Computed values

[derived from AMSET without the carriers' screening of phonons (r²SCAN's bands fitted to HSE06's, with spin-orbit coupling), and from the phonons' Boltzmann equation (r²SCAN+rVV10)] In5CsS8 (C2/m): figure of merit zT at 600 K and optimal electron doping, with κ_l scaled from its 300 K value = 0.239
[derived from AMSET without the carriers' screening of phonons (r²SCAN's bands fitted to HSE06's, with spin-orbit coupling), and from the phonons' Boltzmann equation (r²SCAN+rVV10)] ordered Mg0.8Zn0.2Se (I-4), temperature: 300: figure of merit zT at 600 K and optimal electron doping, with κ_l scaled from its 300 K value = 0.0294
[derived from AMSET without the carriers' screening of phonons (r²SCAN's bands fitted to HSE06's, with spin-orbit coupling), and from the phonons' Boltzmann equation (r²SCAN)] CuZn2InSe4 (I-42m): figure of merit zT at 600 K and optimal electron doping, with κ_l scaled from its 300 K value = 0.086
[derived from AMSET without the carriers' screening of phonons (r²SCAN's bands fitted to HSE06's, with spin-orbit coupling), and from the phonons' Boltzmann equation (r²SCAN+rVV10)] HfH2S (R3m): figure of merit zT at 600 K and optimal electron doping, with κ_l scaled from its 300 K value = 0.128